Calculations on Sr2MnSnO6 (I4/m, no. 87) (biaxially strained by +1.2% in the (001) plane) with AK13 yield a maximum atom-resolved spin moment of 2.913 Bohr magnetons.

With r²SCAN, we obtain for CsKLi2Sn2S4 (Cm, no. 8) an electron effective mass of 0.37 m0.

Calculations on GaGeSb (R-3m) with GGA-PBEsol yield a minimum optical phonon frequency ω_min at the Γ point (imaginary modes negative) of 38.57 cm-1.

Calculations on Be2Cd3Te5 (I-4m2, no. 119) with DD-r2SCANH+SOC yield a calculated smallest direct gap of 2.245 eV.

With r²SCAN, we obtain for ordered Sn0.5Ge2.5Pb2 (R3m, no. 160) a calculated band gap of 0.0 eV.

Calculations on Ba2ZrTiSe6 (Fm-3m, no. 225) with rSCAN yield a calculated band gap of 0.0 eV.

Calculations on Ta2Nb2Mn (Fmmm, no. 69) with HISS yield a volume of 16 Å3/atom.

With optB88-vdW, we obtain for SrMgZn2 (R3m, no. 160) (remark: doubtful: it includes the strain energy of another functional's geometry) an E_form of -0.2 eV per atom.

Calculations on CaHOAt (C2/m) with GGA-PBEsol yield a static relative permittivity of 9.

Calculations on LuH2S2Cl (P21/m) with GGA-PBEsol yield a Voigt–Reuss–Hill shear modulus of 9.76 GPa, an E_VRH of 25.86 GPa, a Poisson's ratio (Voigt–Reuss–Hill average) of 0.325, an isotropic aggregate V_P of 2.906 km s⁻¹ and a polycrystalline transverse sound velocity of 1.479 km s⁻¹.

Calculations on Ag2CdGeSe2Te2 (C2, no. 5) with PET-MAD-S 1.6 (machine-learned potential) yield a volume of 29 Å3/atom.

Calculations on CaAgZn2 (R-3m, no. 166) with r2SCAN+SOC yield an average DOS within approximately ±0.2 eV of the Fermi level of 0.429 states/eV per atom and an average Fermi velocity of 8.126 10⁵ m/s.

Calculations on Ti4PdInC2 (P-6m2, no. 187) with GGA-PBEsol yield a bulk modulus of 159 GPa.

Calculations on In3B2NAs4 (R3m, no. 160) with MACE-MPA-0 (machine-learned potential) yield a volume of 20 Å3/atom.

Calculations on RbNa2CuSe2 (I4mm, no. 107) with GGA-PBEsol yield a volume of 30 Å3/atom.

Calculations on LuCuSnS3 (P21/m) with optB88-vdW yield a calculated band gap of 1.1 eV.